Calculated properties

hydroxylated (-111) surface of monoclinic ZrO2 with 4.5 bridging OH groups per nm², C atom (bonded to 3 H and S) of intact adsorbed MeSO3H, coverage 0.75 per nm²; r2SCAN ΔSCF on r2SCAN+rVV10 geometries (remark: not checked against measurements; at best metastable, as a reacted form is lower; a bond of the surface opens); C 1s core-level shift relative to C bonded to 3 H and S in gas-phase MeSO3H -1.66 eV; initial-state part of the C 1s shift (relative to C bonded to 3 H and S in gaseous MeSO3H) -0.57 eV; final-state (screening) part of the C 1s shift (relative to C bonded to 3 H and S in gaseous MeSO3H) -1.09 eV
rhodium aluminide in Pm-3m, no. 221, V_Al–He complex; PBEsol on rescaled r2SCAN geometries (remark: not checked against measurements); common logarithm of the vacancy content per matrix atom that puts half of the He in He–vacancy complexes at 100 °C -50.1; common logarithm of the vacancy content per matrix atom that puts half of the He in He–vacancy complexes at 400 °C -27.4; common logarithm of the vacancy content per matrix atom that puts half of the He in He–vacancy complexes at 800 °C -16.9
amorphous In-Zn oxide (In:Zn = 1:2), Zn atom (neighbours O at 1.94, 1.96 and 2.01 Å; H at 1.66 Å; nearest metal Zn at 2.58 Å; 1.66 Å from the defect) at interstitial H (charge -1; as H on metal; nearest metals Zn at 1.7 Å, Zn at 1.7 Å, Zn at 2.6 Å, Zn at 2.7 Å and Zn at 2.9 Å); HSE06 on r2SCAN geometries (remark: such values missed their lab check; a learned potential made the glass; usually not the lowest form at this charge; includes a lasting rearrangement of the glass); ⁶⁷Zn quadrupolar coupling constant C_Q 19.1 MHz; electric field gradient asymmetry parameter 0.68
bare Si(111), with adatoms and rest atoms (2×2), C atom (bonded to 2 H, C and S) of intact adsorbed EtSH, coverage 0.65 per nm²; HSE06 ΔSCF on r2SCAN+rVV10 geometries (remark: its lab check passed, but had no case like this; the real surface's full reconstruction is left out; at best metastable, as a reacted form is lower; less sure, as electrons probably drifted into a level that the hole pulls down); BE(C 1s) relative to E_vac of the surface prior to adsorption (single-line experimental calibration) 291.12 eV
polar orthorhombic (Pca21) ZrO2 with In on 6.25% of the cation sites and compensating vacancies on 1.56% of the O sites, (111) film at -2% biaxial strain, one quasi-random Zr30In2O63 cell, uniform polarization reversal with oxygen crossing the cation planes, through Pbcm; DFT-LDA (remark: not checked against measurements); transition-state energy for polarization switching, relative to the initial polar state 126.7 meV per formula unit; ΔE between final and initial polarization states, E_final − E_initial, with dopants kept on their original sites 8.4 meV per formula unit; half the switched polarization along c 67.0 μC cm⁻²
wurtzite GaN in P63mc, Li on Ga's site next to Mg on Ga's site, net spin 2 μB at charge -1 and 1 μB at charge -2; DD-r2SCAN (remark: the pair isn't bound at some charges; such values missed their lab check); energy of the effective phonon mode at charge -1, 1D configuration coordinate for the -1/-2 transition 36 meV; structural relaxation energy of the q = -2 state from the atomic positions of the q = -1 state 0.79 eV; SHR in charge state -2, from the geometry of charge state -1 17; energy of the effective phonon mode at charge -2, 1D configuration coordinate for the -1/-2 transition 42 meV; emission FWHM at 0 K for electron capture in charge state -1 0.46 eV
4H-carborundum, F–Si defect pair (F_i–Si_C), 4H polytype, charge 0, spin 1/2, on the hexagonal site of C, about Cs symmetry, nucleus: Si with 3 C at 1.87 to 1.88 Å and 1 Si at 2.18 Å, 2.18 Å from the atom with the most spin, mean of 2 alike; DD-PBE0 on HSE06 geometries (remark: this charge is never the stable one); Voronoi spin population of the atom 0.018 electrons
amorphous Ga-Zn oxide (Ga:Zn = 5:1), O atom (bonded to 2 Ga and 1 Zn; 2.55 Å from the defect) at an O vacancy holding one H (charge +1; as H on metal; the missing O was bonded to 3 Ga and 1 Zn; nearest metals Ga at 1.7 Å, Ga at 2.1 Å, Ga at 2.3 Å, Zn at 2.8 Å and Ga at 3.5 Å); HSE06 on r2SCAN geometries (remark: such values missed their lab check; a learned potential made the glass); electric quadrupole coupling constant C_Q of the O-17 nucleus 5.10 MHz
amorphous In-Ga-Zn oxide (In:Ga:Zn = 1:1:2), O atom (neighbours Zn at 1.92 Å (which has 4 O), Zn at 1.96 Å (3 O), Zn at 1.98 Å (3 O), In at 2.20 Å (5 O); 2.82 Å from the defect) at an O vacancy holding two H (charge 0; as two H on metals; the missing O was bonded to 1 Ga and 2 Zn; nearest metals Ga at 1.9 Å, Zn at 1.9 Å, Zn at 2.1 Å, Zn at 3.1 Å and Ga at 3.3 Å); HSE06 ΔSCF on r2SCAN geometries (remark: not checked against measurements; a learned potential made the glass); O 1s BE shift vs. mean O BE of the defect-free film 0.15 eV
Pca2₁ Hf0.25Zr0.75O2 with 6.25% La on cation sites, compensated by vacancies on 1.56% of O sites, stress-free, one quasi-random Zr23Hf7La2O63 cell, uniform polarization reversal with oxygen crossing the cation planes, through Pbcm; GGA-PBEsol (remark: the same calculation in r2SCAN+rVV10 missed its lab check; real films switch at far lower fields); intrinsic Ec from the steepest slope of the path (forward) 16.4 MV/cm; Ec,int from the path's maximum slope, backward direction 15.4 MV/cm
HfO2 in Pca21, Ti on Hf's site next to interstitial H, charge 0, spin 1/2, about C1 symmetry, nucleus: Hf with 7 O at 2.05 to 2.30 Å, 3.37 Å from the atom with the most spin; DD-PBE0 on HSE06 geometries (remark: the electron may be partly the host's own); Voronoi spin population of the atom 0.002 electrons
subsurface interstitial F under the Sc-terminated ScSi(010) surface, axes c < a < b, 1.7 F atoms/nm², most stable site 2.15 to 4.3 Å deep; rev-vdW-DF2 (remark: this method missed its lab check on pure metals); absorption energy E_abs of F referenced to HF(g) − 1/2 H2(g) (negative when exothermic) -0.67 eV; energy with respect to surface-adsorbed F 1.64 eV